Calculated properties

When an O dangling bond (backed by two Hf) with added H near the interface of amorphous HfO2 on monolayer WS2 (1.2 Å into the amorphous HfO2 from interface 1) is calculated with r2SCAN+rVV10 (remark: one site in one model; a lower structure may be missing; not checked against measurements), the binding energy (positive if bound) relative to interstitial H 5.6 Å into the amorphous HfO2 (Fermi level at the VBM of monolayer WS2) is 0.36 eV, the binding energy (positive if bound) relative to interstitial H 5.6 Å into the amorphous HfO2 (Fermi level at mid-gap of monolayer WS2) is 0.36 eV and the binding energy (positive if bound) relative to interstitial H 5.6 Å into the amorphous HfO2 (Fermi level at the CBM of monolayer WS2) is 0.36 eV.